{"compound": "Ti6PtSb", "space_group": "Pm-3", "method": "r2SCAN meta-GGA", "volume [Å³/atom]": 16.7}
{"compound": "Sr2Cu(HSeO3)2(SeO3)2", "space_group": "P-1", "method": "r2SCAN+U", "quadrupole coupling size (Cu) [MHz]": 48.3, "highest NQR line (Cu) [MHz]": 24.2, "field gradient Vzz (H) [×10²¹ V/m²]": 3.37, "field gradient's asymmetry (H)": 0.12, "quadrupole coupling size (H) [MHz]": 0.233, "highest NQR line (H) [MHz]": 0.182}
{"compound": "La2Au4Ga3Bi", "space_group": "P-4m2", "method": "r2SCAN meta-GGA", "electrons per atom (filled shells, Bi 6p)": 3.3, "band centre from the Fermi level (filled shells, Bi 6p) [eV]": -3.60}
{"compound": "trigonal magnesium rhodium antimonide Mg2Rh3Sb", "space_group": "P-3m1", "method": "r2SCAN meta-GGA", "permittivity at 633 nm (ε1)": 2.6, "permittivity at 633 nm (ε2)": 18}